DFT results

At the WC level, Ta5Pt3 in Cmmm shows a near-Fermi-level density of states (DOS, window half-width ≈ 0.2 eV) of 0.766 states/eV per atom.
According to vdW-DF3-opt2, hexagonal BaCuSi in P63/mmc has a near-Fermi-level density of states (DOS, window half-width ≈ 0.2 eV) of 0.697 states/eV per atom.
According to DFT (PBEsol), trigonal TaV2S5Se in P3m1 has a near-Fermi-level density of states (DOS, window half-width ≈ 0.2 eV) of 0.541 states/eV per atom, a spin polarization near the Fermi level of -32.48 % and a largest local magnetic moment (spin contribution) of 1.105 Bohr magnetons.
At the DFT (r2SCAN) level, orthorhombic SnSi4C2Ge3 in Imm2 shows a near-Fermi-level density of states (DOS, window half-width ≈ 0.2 eV) of 0.118 states/eV per atom.
At the DFT (r2SCAN) level, orthorhombic Nb2Ni in Fmmm shows a near-Fermi-level density of states (DOS, window half-width ≈ 0.2 eV) of 0.790 states/eV per atom and a mean Fermi velocity ⟨v_F⟩ of 4.670 10⁵ m/s.
According to AM05, VCuAu2 in I-4m2 (remark: not the ground state) has a near-Fermi-level density of states (DOS, window half-width ≈ 0.2 eV) of 1.156 states/eV per atom, a mean Fermi velocity ⟨v_F⟩ of 1.763 10⁵ m/s, a spin polarization near the Fermi level of 58.73 % and a largest local magnetic moment (spin contribution) of 1.769 Bohr magnetons.
According to DFT (r2SCAN), Co2Si in Fm-3m (+2% biaxial strain in the (001) plane) has a near-Fermi-level density of states (DOS, window half-width ≈ 0.2 eV) of 1.238 states/eV per atom, a mean Fermi velocity ⟨v_F⟩ of 2.985 10⁵ m/s, a spin polarization near the Fermi level of -64.91 %, a largest local magnetic moment (spin contribution) of 0.619 Bohr magnetons, an energy relative to the unstrained structure of 6.938 meV per atom and a mean in-plane stress σ_∥ (positive = tensile) of 4.833 GPa.
At the MS1 level, tetragonal ScNiGa5 in P4/mmm shows a near-Fermi-level density of states (DOS, window half-width ≈ 0.2 eV) of 0.354 states/eV per atom.
According to DFT (PBEsol), orthorhombic Mo2B3 in Imm2 has a near-Fermi-level density of states (DOS, window half-width ≈ 0.2 eV) of 0.326 states/eV per atom, an isotropic shear modulus μ (Hill approximation) of 218.1 GPa, an aggregate Young's modulus Y (VRH) of 531.5 GPa, an isotropic Poisson ratio (VRH) of 0.219, a polycrystalline longitudinal sound velocity of 8.810 km s⁻¹ and an aggregate shear-wave velocity V_S of 5.287 km s⁻¹.
According to DFT (PBEsol), orthorhombic TaGa in Cmcm has a near-Fermi-level density of states (DOS, window half-width ≈ 0.2 eV) of 0.222 states/eV per atom and a mean Fermi velocity ⟨v_F⟩ of 5.238 10⁵ m/s.
At the WC level, rhombohedral Nb2Cr3Co in R-3m shows a near-Fermi-level density of states (DOS, window half-width ≈ 0.2 eV) of 1.554 states/eV per atom.
According to TM, tetragonal Sc4IrAu in P4/mmm (lattice parameters set to Ti4IrAu values) has a near-Fermi-level density of states (DOS, window half-width ≈ 0.2 eV) of 0.565 states/eV per atom, a spin polarization near the Fermi level of -5.89 % and a largest local magnetic moment (spin contribution) of 0.571 Bohr magnetons.
At the r2SCAN+SOC level, LaSiAl3 in I4mm shows a near-Fermi-level density of states (DOS, window half-width ≈ 0.2 eV) of 0.387 states/eV per atom.
According to HISS, Ti2MnVPt4 in Cmmm has a near-Fermi-level density of states (DOS, window half-width ≈ 0.2 eV) of 0.220 states/eV per atom, a spin polarization near the Fermi level of -13.12 % and a largest local magnetic moment (spin contribution) of 4.438 Bohr magnetons.
According to DFT-LDA, NaSbS3 in Cmc21 has a near-Fermi-level density of states (DOS, window half-width ≈ 0.2 eV) of 0.323 states/eV per atom.
According to rMS-RPBEl, cubic TaNbMo2 in F-43m has a near-Fermi-level density of states (DOS, window half-width ≈ 0.2 eV) of 0.697 states/eV per atom, a mean Fermi velocity ⟨v_F⟩ of 6.820 10⁵ m/s and an energy difference ΔE with respect to the P4/mmm phase of 70.83 meV per atom.